First-principles data

Cu2GeS3 (space group Imm2) by r2SCAN meta-GGA -> average volume per atom 18.3 A^3/atom